First-principles data

Calculations on SrNi3B [Imma] with r2SCAN yield a magnetic moment of 0.0 μB per atom.
Calculations on Li5TaO5 [C2/m] with r2SCAN yield a magnetic moment of 0.0 μB per atom.